DFT results

Task: estimate the r2SCAN on HSE06 geometries result for a Ga(Sn)-Ga(Sn) pair in cassiterite (SnO2) (charge -1, spin 1/2, about Cs symmetry, nucleus: Sn with 6 O at 2.05 to 2.09 Å, 3.76 Å from the atom with the most spin) (remark: the isotropic part lacks core polarization).
Answer: isotropic ¹¹⁹Sn hyperfine coupling constant A_iso 19.3 MHz and axial component b of the tin-119 hyperfine tensor (A∥ = A_iso + 2b) -0.39 MHz